[r2SCAN+rVV10] Sr3P4 (010) deposited on calcium magnesium nitride (0001): work of separation (WoS) = 0.640 J/m², shortest film–substrate distance = 2.59 Å, interface dipole potential = -0.0282 eV
[r2SCAN+rVV10] calcium iodide (0001) deposited on lead iodide (0001) [4H polytype]: work of separation (WoS) = 0.176 J/m², shortest film–substrate distance = 4.22 Å, interface dipole potential = -0.0875 eV